When MgV3O7 (Pnma) is calculated with HSE06, the calculated band gap is 3.8 eV. We ran r²SCAN with spin–orbit coupling on CdSe (R3m) and found that its r2SCAN gap with the coupling is 1.00 eV. When CdSe (hexagonal, P63mc) is measured, the band gap is 1.8 eV. When Ca2CuZn4Si3 (P-4m2) is calculated with r2SCAN, the unscreened plasma energy of free electrons is 4.54 eV, the least unscreened plasma energy over polarisations is 2.68 eV, the lowest plasmon is 14.03 eV, the sunlight absorbed by an opaque piece is 47 %, the daylight through a 10 nm film is 25 % and the width of hyperbolic range is 0.15 eV. We ran r2SCAN on Cu2Au3Al (Cmmm) and found that its mean interband ε2 from 800 to 2500 nm is 29. We ran r²SCAN+rVV10 on LaIn2AlSe6 (C2/c) and found that its field gradient Vzz (La) is -13.3 ×10²¹ V/m², its field gradient's asymmetry (La) is 0.57, its quadrupole coupling size (La) is 66.4 MHz, its highest NQR line (La) is 13.7 MHz, its field gradient Vzz (In) is -8.95 ×10²¹ V/m² and its field gradient's asymmetry (In) is 0.50. When V3WMo3 (P2_1/m) is calculated with r2SCAN, the states at the Fermi level is 0.57 per eV per atom. We ran r²SCAN+U on BaMn3(BO3)4 (R32) and found that its mean Bader basin volume (Ba) is 20.7 Å³, its mean Bader basin volume (Mn) is 7.7 Å³, its mean Bader basin volume (B) is 1.6 Å³ and its mean Bader basin volume (O) is 13.2 Å³. When Er3Si3O10F (P21/c) is calculated with HSE06 (remark: 4f levels left out), the calculated band gap is 7.0 eV. We ran r2SCAN on Pd6GeSb (P4/mmm) and found that its interband ε2 (0.5 eV) is 39, its interband ε2 (0.75 eV) is 17, its interband ε2 (1 eV) is 22, its interband ε2 (1.25 eV) is 29, its interband ε2 (1.5 eV) is 51 and its interband ε2 (2 eV) is 40. We ran r²SCAN+U on Sr2NiF6 (P42/mnm) and found that its other spins edge below the valence band top is 0.26 eV and its other spins edge above the conduction band bottom is 0.16 eV. We ran r2SCAN on Nb2(PO4)3 (C2/c) and found that its bulk modulus is 84 GPa. We ran r2SCAN on Sr2Cu4SnSb3 (P-4m2) and found that its mean Bader charge (Sr) is 1.41 e, its mean Bader charge (Cu) is -0.17 e, its mean Bader charge (Sn) is -0.10 e and its mean Bader charge (Sb) is -0.68 e.